First-principles data

rhombohedral AlB3As4 (space group R3m, No. 160), (11-20) face, film thickness 7.0 Å by PET-MAD-S 1.6 (machine-learned potential) -> E_surf 0.96 J/m2
orthorhombic Ni3Cu2Al5 (space group Cmmm, No. 65), (100) face, film thickness 6.1 Å by PET-OMat-S (machine-learned potential) -> E_surf 1.30 J/m2
tetragonal HfVGa (space group P4/nmm, No. 129), (100) face, film thickness 9.2 Å by PET-MAD-S 1.6 (machine-learned potential) -> E_surf 2.44 J/m2
ZrNbCAs (space group P-3m1), (11-20) surface, 5.0 Å film by r2SCAN -> E_surf 2.24 J/m2
RuCuAl4 (space group P4/mmm), (101) surface, 13.4 Å film by PBEsol -> E_surf 1.36 J/m2
tetragonal Al4PAs2Sb (space group I-42m, No. 121), (100) face, film thickness 5.7 Å by MACE-MPA-0 (machine-learned potential) -> E_surf 0.41 J/m2
orthorhombic Fe3PtPd2 (space group Pmmm, No. 47), (110) face, film thickness 8.7 Å by r2SCAN (remark: doubtful: it includes the strain energy of another functional's geometry) -> E_surf 1.82 J/m2
tetragonal LaIrGe2Si (space group I4mm, No. 107), (100) face, film thickness 8.8 Å by PBEsol -> E_surf 1.24 J/m2
PtAg3 (space group Pm-3m), (311) surface, 7.3 Å film by optB88-vdW (remark: doubtful: it includes the strain energy of another functional's geometry) -> E_surf 1.43 J/m2
tetragonal Ga2Al3N5 (space group I4/mmm, No. 139), (110) face, film thickness 8.2 Å by WC (remark: doubtful: it includes the strain energy of another functional's geometry) -> E_surf 1.24 J/m2
tetragonal InBi (space group I4/m, No. 87), (100) face, film thickness 12.0 Å by PBEsol -> E_surf 0.34 J/m2
trigonal Ca2Au2AsSb (space group P3m1, No. 156), (11-20) face, film thickness 4.5 Å by SevenNet-0 (machine-learned potential) -> E_surf 0.48 J/m2
Nb3V3Pt2 (space group R32), (10-10) surface, 8.1 Å film by MACE-MPA-0 (machine-learned potential) -> E_surf 2.26 J/m2
tetragonal Hf2WSi2 (space group P4/mbm, No. 127), (100) face, film thickness 16.5 Å by MS-PBEl (remark: doubtful: it includes the strain energy of another functional's geometry) -> E_surf 2.65 J/m2
tetragonal V4Fe5Ga (space group P4/mmm, No. 123), (110) face, film thickness 4.0 Å by PBEsol (remark: doubtful) -> E_surf 2.47 J/m2
orthorhombic KCd2F5 (space group Immm, No. 71), (100) face, film thickness 7.0 Å by r2SCAN -> E_surf 0.51 J/m2
trigonal In2Sn7 (space group P-31m, No. 162), (10-10) face, film thickness 9.8 Å by HSE06 (remark: doubtful: it includes the strain energy of another functional's geometry) -> E_surf 0.38 J/m2
Sr2MgIn2 (space group P4/mbm), (100) surface, 7.9 Å film by HSE06 (remark: doubtful: it includes the strain energy of another functional's geometry) -> E_surf 0.60 J/m2
Sc4ZrN5 (space group Immm), (010) surface, 8.9 Å film by r2SCAN+SOC (remark: doubtful: it includes the strain energy of another functional's geometry) -> E_surf 1.45 J/m2
trigonal MgYAlGe2 (space group P3m1, No. 156), (11-20) face, film thickness 4.2 Å by HISS (remark: doubtful: it includes the strain energy of another functional's geometry) -> E_surf 0.98 J/m2
CaMg2AsSb (space group P3m1), (11-20) surface, 9.0 Å film by PBEsol -> E_surf 0.74 J/m2
tetragonal Ca2Au2Zn (space group P4/mbm, No. 127), (100) face, film thickness 7.3 Å by MS0 (remark: doubtful: it includes the strain energy of another functional's geometry) -> E_surf 0.78 J/m2
orthorhombic CuSn2 (space group Pnma, No. 62), (001) face, film thickness 5.9 Å by r2SCAN+SOC -> E_surf 0.35 J/m2
monoclinic Tb2Mo3Si4 (space group P21/c, No. 14), (010) face, film thickness 13.7 Å by PET-OMat-S (machine-learned potential) -> E_surf 1.94 J/m2